DFT results

Crystal	Symmetry	Functional	E_f [eV atom⁻¹]
rhombohedral Y₄PSe₂	R3̄m, rhombohedral	r2SCAN+rVV10	-1.76